Simulation summary

| crystal | case | functional | remark | electronic free energy relative to its polar form with 10×10¹³ holes per cm² [meV per 5-atom cell] | electronic free energy relative to its polar form with 3×10¹³ holes per cm² [meV per 5-atom cell] | electronic free energy relative to its polar form with 1×10¹³ holes per cm² [meV per 5-atom cell] | electronic free energy relative to its polar form with no carriers [meV per 5-atom cell] | electronic free energy relative to its polar form with 1×10¹³ electrons per cm² [meV per 5-atom cell] | electronic free energy relative to its polar form with 3×10¹³ electrons per cm² [meV per 5-atom cell] |
|---|---|---|---|---|---|---|---|---|---|
| α-In2Se3-type monolayer of In2S3 at the transition state of uniform polarization reversal | the polar form is taken with its fourfold metal below and sixfold above, doped by two symmetric gates, carriers at 300 K, atoms held fixed | r2SCAN+rVV10 | not checked against measurements | 44.43 | 30.37 | 26.48 | 24.63 | 26.16 | 28.98 |
| α-In2Se3-type monolayer of Ga2S3 at the transition state of uniform polarization reversal | the polar form is taken with its fourfold metal below and sixfold above, doped by two symmetric gates, carriers at 300 K, atoms held fixed | DFT-LDA | not checked against measurements | 152.79 | 133.48 | 129.72 | 128.21 | 122.41 | 111.22 |